We ran ωB97X-D3(BJ) on the transition state of the gas-phase ligand exchange Ta((CH3)3CN)(N(CH3)2)3 + BCl3 → Ta((CH3)3CN)(N(CH3)2)2Cl + BCl2N(CH3)2 (singlet path, step 2 of 2) and found that its Ta-N bond length (bond that breaks during the reaction) is 2.70 angstrom, its MBO of the Ta–N bond that breaks in the reaction is 0.17, its B-Cl bond length (bond that breaks during the reaction) is 2.83 angstrom, its MBO of the B–Cl bond that breaks in the reaction is 0.11, its Ta-Cl bond distance (bond that forms during the reaction) is 2.43 angstrom and its Mayer bond order for the tantalum–chlorine bond established in the course of the reaction is 0.86.